Calculated properties

PBE run on rhombohedral TlNaF₂ (space group R3̄m), (112̄0)-oriented surface, 7.0 Å thin film (remark: doubtful: it includes the strain energy of another functional's geometry) finished: surface energy per unit area = 0.2 J m⁻²
PET-OMat-S (machine-learned potential) run on L12 FePd₃, (111)-oriented surface, 9.0 Å thin film finished: surface energy per unit area = 1.4 J m⁻²
PET-OMat-S (machine-learned potential) run on orthorhombic Fe₂CoNiB₂ (space group Fmm2), (110)-oriented surface, 5.3 Å thin film finished: surface energy per unit area = 2.5 J m⁻²
PET-OMat-S (machine-learned potential) run on monoclinic ordered Ta₀.₅Nb₀.₅Al₃ (space group C2/m), (010)-oriented surface, 3.9 Å thin film finished: surface energy per unit area = 1.8 J m⁻²
PET-OMat-S (machine-learned potential) run on orthorhombic chromium tantalate (space group Cmmm), (010)-oriented surface, 13.1 Å thin film finished: surface energy per unit area = 0.6 J m⁻²
PBE run on PdFe (space group R-3m), (11-20) surface, 6.8 Å film finished: surface energy per unit area = 1.7 J m⁻²
PBEsol run on B20 nickel monosilicide (space group P2₁3), (001)-oriented surface, 9.0 Å thin film (remark: doubtful: it includes the strain energy of another functional's geometry) finished: surface energy per unit area = 1.3 J m⁻²
EAM (force field) run on hcp copper, (0001)-oriented surface, 16.6 Å thin film finished: surface energy per unit area = 1.2 J m⁻²; vs expt.: Cu (Fm-3m): mean surface energy = 1.67 J/m²
PBEsol run on rhombohedral Bi (space group R-3m), (11-20) surface, 11.5 Å film (remark: doubtful: it includes the strain energy of another functional's geometry) finished: surface energy per unit area = 0.4 J m⁻²; vs expt.: Bi (phase not stated): mean surface energy = 0.55 J/m² (523 K)
RPBE run on tetragonal sodium zinc antimonide (space group P4/nmm), (100)-oriented surface, 11.0 Å thin film (remark: doubtful: it includes the strain energy of another functional's geometry) finished: surface energy per unit area = 0.4 J m⁻²
PBE run on hexagonal silicon carbide (space group P6̄m2), (112̄0)-oriented surface, 10.8 Å thin film finished: surface energy per unit area = 1.7 J m⁻²; vs expt.: SiC (hexagonal, P63mc): mean surface energy = 3 J/m²
SevenNet-l3i5 (machine-learned potential) run on monoclinic MgBe₃O₄ (space group Cm), (010)-oriented surface, 5.7 Å thin film finished: surface energy per unit area = 0.8 J m⁻²
WC run on CsCl-type IrAl, (110)-oriented surface, 10.5 Å thin film (remark: doubtful: it includes the strain energy of another functional's geometry) finished: surface energy per unit area = 2.0 J m⁻²
optB88-vdW run on Al (space group Fm-3m), (001) surface, 6.0 Å film finished: surface energy per unit area = 0.9 J m⁻²; vs expt.: Al (Fm-3m): mean surface energy = 0.98 J/m² (solid-vapor surface)
PBE run on rock-salt ZnO (space group Fm-3m), (001) surface, 4.3 Å film (remark: doubtful: it includes the strain energy of another functional's geometry) finished: surface energy per unit area = 0.5 J m⁻²
PBEsol run on GaAlP2 (space group Pmn21), (100) surface, 3.8 Å film finished: surface energy per unit area = 0.7 J m⁻²
PBEsol run on antifluorite Mg2Sn (space group Fm-3m), (110) surface, 7.1 Å film finished: surface energy per unit area = 0.7 J m⁻²
PBE run on Na6ZnSn2 (space group C2/m), (010) surface, 5.4 Å film (remark: doubtful: it includes the strain energy of another functional's geometry) finished: surface energy per unit area = 0.3 J m⁻²
MACE-MPA-0 (machine-learned potential) run on trigonal NiCuAl (space group P3m1), (112̄0)-oriented surface, 5.3 Å thin film finished: surface energy per unit area = 1.5 J m⁻²
PBEsol run on orthorhombic SrScSn₂Si₂ (space group Amm2), (010)-oriented surface, 6.4 Å thin film finished: surface energy per unit area = 0.8 J m⁻²
LDA run on awaruite (Ni₃Fe), (111)-oriented surface, 4.1 Å thin film (remark: doubtful: it includes the strain energy of another functional's geometry) finished: surface energy per unit area = 2.5 J m⁻²
SevenNet-0 (machine-learned potential) run on orthorhombic WCr₂Si₆ (space group C222), (001)-oriented surface, 6.4 Å thin film finished: surface energy per unit area = 1.6 J m⁻²
revPBE run on hexagonal Mn₃Ir (space group P6₃/mmc), (101̄0)-oriented surface, 13.3 Å thin film (remark: doubtful: it includes the strain energy of another functional's geometry) finished: surface energy per unit area = 2.5 J m⁻²
revPBE run on 3R-CaSi2 (space group R-3m), (10-11) surface, 16.1 Å film finished: surface energy per unit area = 0.9 J m⁻²
r²SCAN run on cubic TiCo₂Mn (space group Fm3̄m), (110)-oriented surface, 4.0 Å thin film (remark: doubtful: it includes the strain energy of another functional's geometry) finished: surface energy per unit area = 2.6 J m⁻²
PBEsol run on monoclinic ordered W₀.₅Mo₀.₅GeSi (space group C2/m), (100)-oriented surface, 12.0 Å thin film finished: surface energy per unit area = 2.2 J m⁻²
MACE-MPA-0+D3(BJ) (machine-learned potential) run on rutile hafnia, (100)-oriented surface, 9.6 Å thin film finished: surface energy per unit area = 1.5 J m⁻²
PBE run on monoclinic Na₃HF₂ (space group C2/m), (100)-oriented surface, 15.1 Å thin film finished: surface energy per unit area = 0.5 J m⁻²
PBEsol run on monoclinic ordered PbSe₀.₆Te₀.₄ (space group C2/m), (100)-oriented surface, 6.4 Å thin film finished: surface energy per unit area = 0.5 J m⁻²
PET-OMat-S (machine-learned potential) run on trigonal cerium sesquioxide (space group P3̄m1), (0001)-oriented surface, 5.9 Å thin film finished: surface energy per unit area = 0.6 J m⁻²
PBEsol run on hcp iron (space group P6₃/mmc), (0001)-oriented surface, 7.6 Å thin film (remark: doubtful: it includes the strain energy of another functional's geometry) finished: surface energy per unit area = 3.3 J m⁻²; vs expt.: Fe (phase not stated): mean surface energy = 2.08 J/m² (at the melting point)
PBEsol run on corundum-type indium(III) oxide (space group R3̄c), (0001)-oriented surface, 9.7 Å thin film finished: surface energy per unit area = 1.2 J m⁻²